compound	symmetry	system	theory	remark	result
Sn_6 on one layer of hexagonal BN (h-BN)	-	before reaction with the surface	RPA@PBEsol//r²SCAN+rVV10	not checked against measurements; its convergence wasn't tested	energy of the heaped or upright form less the flat-lying form -1.49 eV
beta-silicon nitride	P6₃/m, hexagonal	(Ti_Si–Hᵢ) defect complex, net spin moment: 0 μB for charge -1, 1 μB for charge -2	r²SCAN	-	mass-weighted displacement ΔQ between the charge states (-1/-2) 1.25 amu^½ Å; largest displacement of an atom between the charge states (-1/-2) 0.13 Å
amorphous HfO₂ MIM capacitor with Pt(111) electrodes	-	Pt atom (bonded to 1 N at 1.96 Å, 7 Pt at 2.71 to 2.83 Å and 1 Hf at 3.50 Å; bonded to the added N; in the electrode's outer plane) at interstitial N (0.9 Å outside the electrode's outer plane) in a stack	LAK ΔSCF on r²SCAN geometries	atoms' shifts narrowly missed their lab check; one small model of the interface; the stack has a lower, rebuilt form	core-level Pt 4f binding-energy shift (relative to the same atom without the defect) 0.80 eV
Si₃H₈ adsorbed on Si-terminated IrSi(011) (axes b < a < c) precovered with 8.9 Cl per nm²	-	periodic surface cell of 1.57 square nanometres	rev-vdW-DF2	this method missed its lab check on clean surfaces	adsorption energy (negative if bound) -0.39 eV
the gas-phase abstraction Nb(CH3O)5 + NH2 → Nb(CH3O)4(HCHO) + NH3	-	-	r²SCAN-D4//ωB97X-D3(BJ)	the same calculation in ωB97M-V missed its lab check on transition metals' reaction enthalpies	reaction enthalpy at 298 K -66.5 kJ/mol
gallium nitride	-	(Fe_Ga–Sc_Ga) defect complex, charge +1, spin 2, about C1 symmetry, nucleus: N with 1 Fe at 1.94 Å and 3 Ga at 1.96 to 1.97 Å, 1.94 Å from the atom with the most spin, mean of 2 alike	HSE06	-	principal ¹⁴N hyperfine value (smallest in size) 4.82 MHz; principal ¹⁴N hyperfine value (middle in size) 6.17 MHz; principal ¹⁴N hyperfine value (largest in size) 10.3 MHz; core-polarization part of the isotropic ¹⁴N hyperfine coupling -1.85 MHz
[Hf(OH)₆]2- + C₆H₆O = [Hf(C₆H₅O)(OH)₅]2- + H₂O (aqueous)	-	ligand, in any protonation state: phenolate	r²SCAN-D4/SMD//B3LYP-D4 with no outer waters	not checked against measurements, and ωB97M-V/SMD's mean absolute error on binding constants is 9.3 log units	log10 of the equilibrium constant at 25 °C 3.2
cluster of 6 Nb atoms on freestanding single-layer MoS₂ with one S vacancy per 16 top-layer S sites	-	before reaction with the surface	PBEsol	the same calculation in r2SCAN+rVV10 missed its lab check; rests on an intact structure that is metastable against reacting with the surface; the flat form isn't level	energy of the heaped or upright form less the flat-lying form -1.21 eV
decomposition of adsorbed SiH to H and Si adatoms over cobalt/silicon-terminated CoSi₂(110)	-	-	RPBE//rev-vdW-DF2	-	activation barrier from the adsorbed reactant 0.68 eV
Al(C₂H₅)₃ on NiAl(110) with mixed Al/Ni termination and an iPr-amd precoverage of 0.6 per nm²	-	1.64 nm² cell, iPr-amd: N,N'-diisopropylacetamidinate	optB88-vdW//rev-vdW-DF2	the same calculation in rev-vdW-DF2 missed its lab check on clean surfaces	adsorption energy (negative if bound) -1.43 eV
beta-gallium oxide	-	(S_O–Va_Ga) defect complex, Ga site with 4 O neighbours at a mean 1.84 Å and O site with 3 Ga neighbours at a mean 1.87 Å, magnetic moment 1 μ_B at q = +2 and 0 μ_B at q = +1, metastable configuration at q = +1	HISS + one-dimensional multiphonon theory with HSE06 coupling	it has rearranged away from the named sites; one charge is never the lowest (negative U); the same atoms are lower as another defect; near or past the s-wave limit, so it only shows fast capture; such values missed their lab check badly, and real capture can be far faster	direct multiphonon capture cross-section at 300 K (electron capture at charge +2) 3.4e-12 cm²
amorphous HfO2 with 6.7 OH per nm²	-	surface Hf atom (bonded to 6 O, and to O of the adsorbate; 3.1 Å below the adsorbate-free surface's top heavy atom) beside the adsorbed product of the step O-H* + AlMe2(OiPr) → O-AlMe(OiPr)* + CH4, coverage 0.84 per nm²	r²SCAN on r²SCAN+rVV10 geometries	one small patch, and a learned potential made the glass; the product may have lower forms	Bader charge of Hf (ground state) 2.68 e; Bader charge of Hf (with the core hole, counting its charge) 2.81 e